First-principles data

compound  symmetry  theory  remark  energy of mixing ΔE_mix (reference states: HfTi2Nb3N6 and HfTi2Nb3C6, both in space group C2/m) [meV atom⁻¹]
Nb3Ti2HfCN5  Cm, no. 8  PW91  doubtful: it includes the strain energy of another functional's geometry  -28.75